Computed values

Within r2SCAN, RbFeBr4 [P4/mmm] is found to have a formation energy of -1.16 eV per atom.
Within r2SCAN, B2GaN2P [Cm, monoclinic] (remark: doubtful: it includes the strain energy of another functional's geometry) is found to have a formation energy of -0.45 eV per atom.